Computed values

Within DFT (PBEsol), MoNi₃ (space group R3̄m) (keeping the MoPd₃ lattice) is found to have a calculated band gap of 0.00 eV.
Ag₂ZnSiSSe₃ (space group Cm) ((001) plane strained biaxially by +2.4%) was studied in hybrid DFT (HSE06), where its calculated band gap equals 1.83 eV.